Compound & System & Theory & Remark & Result \\
\hline
amorphous In-Ga-Zn oxide (In:Ga:Zn = 1:4:1) & O vacancy holding one H (charge +1) & r2SCAN meta-GGA & not checked against measurements; a learned potential made the glass; without the cell's charged background, about 0.2 eV higher per unit of positive charge; with the core hole its sign may differ; some sites include a lasting rearrangement of the glass & initial-state O 1s binding energy shift (averaged over O atoms within 4 Å of the defect, relative to the same atoms in the defect-free structure, mean of 24 sites) 0.13 eV; initial-state O 1s binding energy shift (averaged over O atoms within 4 Å of the defect, relative to the same atoms in the defect-free structure, minimum of 24 sites) -0.30 eV; maximum over 24 defect sites of the mean initial-state O 1s core-level binding-energy shift of O atoms within 4 Å of the defect, relative to the same atoms without the defect 0.30 eV \\
amorphous Ga-Zn oxide (Ga:Zn = 2:1) & O atom (bonded to 1 Ga and 2 Zn; 2.83 Å from the defect) at an O vacancy (charge +2; the missing O was bonded to 2 Ga and 1 Zn; nearest metals Zn at 1.9 Å, Ga at 1.9 Å, Ga at 3.0 Å, Zn at 3.3 Å and Ga at 3.5 Å) & r2SCAN meta-GGA & not checked against measurements; a learned potential made the glass; without the cell's charged background, about 0.2 eV higher per unit of positive charge; with the core hole its sign may differ & initial-state ΔBE(O 1s) vs. the O mean in the defect-free film -0.13 eV; O 1s binding energy shift in the initial-state approximation, relative to the same atom without the defect 0.27 eV \\
amorphous In-Ga oxide (In:Ga = 3:1) & O atom (bonded to 3 In; 2.91 Å from the defect) at interstitial H (charge -1; as H on metal; nearest metals In at 1.9 Å, In at 2.0 Å, Ga at 2.7 Å, In at 3.2 Å and In at 3.2 Å) & r2SCAN meta-GGA & not checked against measurements; a learned potential made the glass; usually not the lowest form at this charge; includes a lasting rearrangement of the glass; without the cell's charged background, about 0.2 eV higher per unit of positive charge; with the core hole its sign may differ & initial-state ΔBE(O 1s) vs. the O mean in the defect-free film -0.40 eV; O 1s binding energy shift in the initial-state approximation, relative to the same atom without the defect -0.03 eV \\
Ga-Zn-O in the amorphous phase (Ga:Zn at. ratio 1:1) & O atom (bonded to 1 Ga and 2 Zn; 2.67 Å from the defect) at an O vacancy holding one H (charge -1; as H on metal; the missing O was bonded to 1 Ga and 2 Zn; nearest metals Zn at 1.5 Å, Zn at 2.1 Å, Ga at 2.7 Å, Ga at 2.9 Å and Ga at 3.4 Å) & r2SCAN meta-GGA & not checked against measurements; a learned potential made the glass; metals trap two of the electrons; without the cell's charged background, about 0.2 eV higher per unit of positive charge; with the core hole its sign may differ & initial-state ΔBE(O 1s) vs. the O mean in the defect-free film -0.55 eV; O 1s binding energy shift in the initial-state approximation, relative to the same atom without the defect -0.09 eV \\
In-Zn-O in the amorphous phase (In:Zn at. ratio 1:3) & O atom (bonded to 4 Zn; 3.22 Å from the defect) at interstitial H (charge +1; as a hydroxyl; nearest metals Zn at 2.4 Å, Zn at 2.5 Å, Zn at 2.7 Å, In at 2.8 Å and Zn at 3.0 Å) & r2SCAN meta-GGA & not checked against measurements; a learned potential made the glass; without the cell's charged background, about 0.2 eV higher per unit of positive charge; with the core hole its sign may differ & initial-state ΔBE(O 1s) vs. the O mean in the defect-free film 0.03 eV; O 1s binding energy shift in the initial-state approximation, relative to the same atom without the defect 0.06 eV \\
a-InGaZnO$_{4}$ (cooling rate 270 K/ps) & O atom (bonded to 2 In and 1 Ga; 3.42 Å from the defect) at interstitial H (charge +1; as a hydroxyl; nearest metals Zn at 2.6 Å, In at 2.6 Å, In at 2.7 Å, Zn at 2.9 Å and Ga at 3.2 Å) & r2SCAN meta-GGA & not checked against measurements; a learned potential made the glass; includes a lasting rearrangement of the glass; without the cell's charged background, about 0.2 eV higher per unit of positive charge; with the core hole its sign may differ & initial-state ΔBE(O 1s) vs. the O mean in the defect-free film 0.62 eV; O 1s binding energy shift in the initial-state approximation, relative to the same atom without the defect 0.14 eV \\
In-Zn-O in the amorphous phase (In:Zn at. ratio 2:1) & O atom (bonded to 3 In and 1 Zn; 2.71 Å from the defect) at an O vacancy holding one H (charge -1; as H on metal; the missing O was bonded to 2 In and 2 Zn; nearest metals Zn at 2.1 Å, Zn at 2.2 Å, In at 2.5 Å, In at 2.5 Å and In at 3.2 Å) & r2SCAN meta-GGA & not checked against measurements; a learned potential made the glass; the structure isn't a minimum in HSE06; it may ionize in a larger cell; metals trap two of the electrons, and in HSE06 such forms are almost never as stable as charge +1; includes a lasting rearrangement of the glass; without the cell's charged background, about 0.2 eV higher per unit of positive charge; with the core hole its sign may differ & initial-state ΔBE(O 1s) vs. the O mean in the defect-free film 0.54 eV; O 1s binding energy shift in the initial-state approximation, relative to the same atom without the defect 0.19 eV \\
In-Ga-O in the amorphous phase (In:Ga at. ratio 1:2) & O atom (bonded to 1 In and 2 Ga; 3.69 Å from the defect) at interstitial H (charge -1; as a hydroxyl; nearest metals Ga at 2.4 Å, Ga at 2.5 Å, Ga at 2.7 Å, Ga at 2.8 Å and In at 3.2 Å) & r2SCAN meta-GGA & not checked against measurements; a learned potential made the glass; it may ionize in a larger cell; metals trap two of the electrons, and in HSE06 such forms are almost never as stable as charge +1; without the cell's charged background, about 0.2 eV higher per unit of positive charge; with the core hole its sign may differ & initial-state ΔBE(O 1s) vs. the O mean in the defect-free film 0.04 eV; O 1s binding energy shift in the initial-state approximation, relative to the same atom without the defect -0.23 eV \\
amorphous In-Ga-Zn oxide (In:Ga:Zn = 3:2:1) & O atom (bonded to 4 In; 3.95 Å from the defect) at an O vacancy holding one H (charge +1; as H on metal; the missing O was bonded to 4 In; nearest metals In at 2.0 Å, In at 2.2 Å, In at 2.2 Å, In at 2.3 Å and Ga at 3.3 Å) & r2SCAN meta-GGA & not checked against measurements; a learned potential made the glass; without the cell's charged background, about 0.2 eV higher per unit of positive charge; with the core hole its sign may differ & initial-state ΔBE(O 1s) vs. the O mean in the defect-free film 0.04 eV; O 1s binding energy shift in the initial-state approximation, relative to the same atom without the defect 0.04 eV \\
In-Zn-O in the amorphous phase (In:Zn at. ratio 1:2) & O atom (bonded to 1 In and 3 Zn; 2.76 Å from the defect) at interstitial H (charge -1; as H on metal; nearest metals Zn at 1.7 Å, Zn at 1.7 Å, Zn at 2.6 Å, Zn at 2.7 Å and Zn at 2.9 Å) & r2SCAN meta-GGA & not checked against measurements; a learned potential made the glass; usually not the lowest form at this charge; includes a lasting rearrangement of the glass; without the cell's charged background, about 0.2 eV higher per unit of positive charge; with the core hole its sign may differ & initial-state ΔBE(O 1s) vs. the O mean in the defect-free film -0.08 eV; O 1s binding energy shift in the initial-state approximation, relative to the same atom without the defect -0.10 eV \\
Ga-Zn-O in the amorphous phase (Ga:Zn at. ratio 1:2) & O atom (bonded to 3 Ga; 3.45 Å from the defect) at an O vacancy (charge 0; the missing O was bonded to 1 Ga and 2 Zn; nearest metals Zn at 1.3 Å, Ga at 1.6 Å, Zn at 2.2 Å, Zn at 3.4 Å and Ga at 3.4 Å) & r2SCAN meta-GGA & not checked against measurements; a learned potential made the glass; with the core hole its sign may differ & initial-state ΔBE(O 1s) vs. the O mean in the defect-free film 0.23 eV; O 1s binding energy shift in the initial-state approximation, relative to the same atom without the defect -0.11 eV \\
amorphous oxide with a metal composition of In:Ga:Zn = 3:1:2 & O atom (bonded to 4 In and 1 Zn; to 3 In and 1 Zn without the defect; 3.08 Å from the defect) at an O vacancy (charge 0; the missing O was bonded to 4 In; nearest metals In at 2.0 Å, In at 2.1 Å, In at 2.2 Å, In at 2.6 Å and Ga at 3.5 Å) & r2SCAN meta-GGA & not checked against measurements; a learned potential made the glass; includes a lasting rearrangement of the glass; with the core hole its sign may differ & initial-state ΔBE(O 1s) vs. the O mean in the defect-free film -0.07 eV; O 1s binding energy shift in the initial-state approximation, relative to the same atom without the defect 0.07 eV \\